Simulation summary

HSE06 run on Cr2Nb2C3Si [P3m1], Sn at the Si position (12-fold site), dopant: Sn, 25% finished: N(E) within ~0.4 eV of E_F = 0.273 states/eV per atom, spin polarization P close to the Fermi level = 14.66 %, net spin magnetization integrated over the cell = 19.52 Bohr magnetons, maximum local spin moment = 2.586 Bohr magnetons
r²SCAN run on La2PtSn2 [C2/m], (010) facet, 7.0-Å-thick slab finished: electron work function = 3.49 eV
BLYP run on VSn [I4/mmm], (001) facet, 14.8-Å-thick slab finished: electron work function = 3.89 eV
optB88-vdW run on Ti2Pd2GaBi [I-42d], (110) surface, 8.6 Å film finished: electron work function = 4.10 eV